| formula | space group | case | functional | remark | result |
|---|---|---|---|---|---|
| orthorhombic germanium(II) selenide | - | temperature: 900, bands: hse06, doping: 20 | Boltzmann transport with scattering in proportion to the density of states (r²SCAN's bands fitted to HSE06's, with spin-orbit coupling) | - | Seebeck coefficient with 10²⁰ electrons per cm³ at 900 K, with scattering in proportion to the density of states -253 μV/K; Seebeck coefficient with 10²⁰ holes per cm³ at 900 K, with scattering in proportion to the density of states 220 μV/K |
| NbBa2TlO6(31-2) | C2/m, no. 12 | - | r2SCAN | - | surface energy 1.02 J/m² |
| Li2TeO4 (lithium tellurate) | P21/c, no. 14 | - | r²SCAN+rVV10 | - | net moment 0.00 μB per atom |
| InRbO | C2/m, no. 12 | - | r2SCAN | - | electronic permittivity by r2SCAN 4.95 |
| In2AuDy | Cmcm, no. 63 | - | isotropic Eliashberg theory in r²SCAN | - | superconducting temperature by isotropic Eliashberg theory 0.3 K |
| Ir6Sr4O19 | I23, no. 197 | - | r2SCAN | only rough, in a semimetal | ratio of the second-greatest to the greatest of the three principal plasma energies 1 |
| Nb2LiO5 | Cmcm, no. 63 | - | HSE06 | - | energy of formation -2.62 eV per atom |
| GaMg2CuTe4 | I-42m, no. 121 | - | HSE06 with spin-orbit coupling | - | excess of the least direct gap over the band gap by HSE06 with spin-orbit coupling 0.03 eV; narrowing of HSE06's band gap by spin-orbit coupling 0.23 eV |
| Ti5GeSi2 | I4/mcm, no. 140 | - | r2SCAN | - | volume 15.6 Å³ per atom |
| Nb2Sr6O11(001) | P1, no. 1 | - | r²SCAN+rVV10 | perhaps lowered by a distortion | surface energy 1.18 J/m² |
| Hf4O(011) | Cmce, no. 64 | - | r2SCAN | - | surface energy 2.18 J/m² |
| kesterite SnZnAg2Te4 | - | - | Boltzmann equation in r²SCAN+rVV10 | - | share of the lattice thermal conductivity that is tunnelling between modes at 300 K by the Boltzmann equation in r2SCAN 5.88 %; ratio of the best direction's lattice thermal conductivity to the worst's at 300 K by the Boltzmann equation in r2SCAN 1.04; lattice thermal conductivity in its worst direction at 300 K by the Boltzmann equation in r2SCAN 1.41 W/(m K); mean width of the phonons, as a share of their frequency, in r2SCAN with dispersion forces at 300 K 4.3 %; mean lattice thermal conductivity at 300 K by the Boltzmann equation in r2SCAN 1.46 W/(m K) |
| Sc5Se6 | C2/m, no. 12 | - | r2SCAN | - | bulk modulus 72 GPa |
| Ga2Ta3 | P4/mbm, no. 127 | - | Ziman's formula (on r²SCAN's electron-phonon coupling, with PBEsol's spin-orbit correction) | - | rise of the phonon-limited resistivity with temperature at 300 K in r2SCAN, with any correction for spin-orbit coupling 0.359 % per K |
| BaMn2O4 | Pbcn | - | r²SCAN+U | - | density 5.18 g/cm³; energy above competing phases 4 meV/atom |
| HgTm2(201) | Pnma, no. 62 | - | r²SCAN+rVV10 | - | surface energy 1.51 J/m² |
| Be2Ac2O5 | C2/c, no. 15 | - | HSE06 | - | volume 12.2 Å³ per atom |
| Na2AuP | Cmcm | - | derived from AMSET without the carriers' screening of phonons (r²SCAN's bands fitted to HSE06's, with spin-orbit coupling), and from the phonons' Boltzmann equation (r²SCAN) | - | peak figure of merit with holes at 600 K for the lattice scaled from 300 K 0.73 |
| NiSm2P2 | P63/mmc, no. 194 | - | phonons alone in r²SCAN, at 300 K | - | mean free path of electrons at 300 K in r2SCAN 8.5 nm |
| Ruddlesden–Popper Al2Nd2SrO7(001) | - | - | r²SCAN+rVV10 | 4f levels left out | ionization potential 4.61 eV |
| AgCuHgGeTe4 | I-4 | temperature: 300, mass of: Ge, mass: 300.0 | Boltzmann equation in r²SCAN, with Ge's mass set to 300 | - | mean width of the phonons, as a share of their frequency, at 300 K by the Boltzmann equation in r2SCAN, with one element's mass changed 4.10 %; share of the lattice thermal conductivity that is tunnelling between modes at 300 K by the Boltzmann equation in r2SCAN, with one element's mass changed 5.00 %; share of the heat-carrying phonons' scattering that is by four-phonon collisions at 300 K by the Boltzmann equation in r2SCAN, with one element's mass changed 21.0 %; free path beyond which half of the heat is carried at 300 K by the Boltzmann equation in r2SCAN, with one element's mass changed 92.6 nm |
| double perovskite NbLa2LiO6 | - | - | r²SCAN+U | - | lattice thermal conductivity along a at 300 K by the Boltzmann equation in r2SCAN+U 2.17 W/(m K); lattice thermal conductivity along b at 300 K by the Boltzmann equation in r2SCAN+U 1.63 W/(m K); lattice thermal conductivity along c at 300 K by the Boltzmann equation in r2SCAN+U 2.18 W/(m K); lattice thermal conductivity in its best direction at 300 K by the Boltzmann equation in r2SCAN+U 2.27 W/(m K); free path beyond which half of the heat is carried at 300 K by the Boltzmann equation in r2SCAN+U 18.4 nm; mean lattice thermal conductivity with one isotope of each element at 300 K by the Boltzmann equation in r2SCAN+U 2.02 W/(m K) |
| Zr5MgN6 | C2/m, no. 12 | - | r²SCAN+rVV10 | - | energy of formation -1.92 eV per atom |
| Sn2Pb6Ba | P4/mmm, no. 123 | - | r2SCAN | - | bulk modulus 40 GPa |